Zr3Cl4F2, two-dimensional (2D) nanosheet, uniaxial ΔL/L0 = +1.5% along the in-plane direction orthogonal to a shortest lattice vector / GGA-PBEsol / mh* (harmonic average over directions): 0.502 mₑ / strain energy: 1.660 meV atom⁻¹ / uniaxial stress (tension positive): 1.315 N/m
Al2SeS (R3m, rhombohedral), +1.2% biaxial strain parallel to (0001) / PBE+D3(BJ) / mh* (harmonic average over directions): 0.500 mₑ / strain energy: 2.386 meV atom⁻¹ / average in-plane normal stress (+ tensile, − compressive): 1.417 GPa
GaAl4P5 (Imm2) / r2SCAN meta-GGA / mh* (harmonic average over directions): 0.340 mₑ
GaAl3O6 (R3, rhombohedral) / PBE+D3 / mh* (harmonic average over directions): 1.814 mₑ
SiGe3O8 (C2, monoclinic), ε_[010] = +2%, uniaxial / r2SCAN meta-GGA / mh* (harmonic average over directions): 2.736 mₑ / strain energy: 0.480 meV atom⁻¹ / applied uniaxial stress (σ > 0 for tension): 0.799 GPa
RbAlPBr (Cc, monoclinic), +1.5% (100) biaxial strain, out-of-plane dimension fixed / r2SCAN meta-GGA (remark: doubtful) / mh* (harmonic average over directions): 2.344 mₑ
orthorhombic SiSe2, +1.5% (001) biaxial strain, out-of-plane dimension fixed / PBEsol+D3 (remark: doubtful: it relaxed to a cell whose proportions differ from the given one's by over 8%) / mh* (harmonic average over directions): 1.099 mₑ / strain energy: 1.447 meV atom⁻¹ / average in-plane normal stress (+ tensile, − compressive): 0.570 GPa
As4Se3S3, sheet / GLLB-SC / mh* (harmonic average over directions): 0.530 mₑ
MgCd2ZnS4 (P3m1, trigonal) / GGA-PBEsol / mh* (harmonic average over directions): 0.472 mₑ
ScGe2TaO6 (Fm-3m, cubic), at a pressure of 3 GPa / GGA-PBEsol (remark: doubtful) / mh* (harmonic average over directions): 1.537 mₑ
In8Te2Se3S3 (P3m1, trigonal) / PBE+D3(BJ) (remark: doubtful: the gap is so narrow that the bands may be inverted) / mh* (harmonic average over directions): 0.092 mₑ
SiO2 (Cmcm, orthorhombic), +0.5% biaxial strain parallel to (100) / GGA-PBEsol (remark: doubtful) / mh* (harmonic average over directions): 1.847 mₑ
MgZnGeO4 (I2_12_12_1, orthorhombic) / GGA-PBE (remark: doubtful) / mh* (harmonic average over directions): 3.140 mₑ
ScCl3 (R-3) / r2SCAN+rVV10 / mh* (harmonic average over directions): 1.528 mₑ
BaSrTi2O6 (I4mm, tetragonal), +1.2% biaxial strain parallel to (001) / r2SCAN meta-GGA (remark: doubtful) / mh* (harmonic average over directions): 1.190 mₑ
MoSTe, sheet, -1% uniaxial strain along a shortest lattice vector / GGA-PBE (remark: doubtful) / mh* (harmonic average over directions): 6.756 mₑ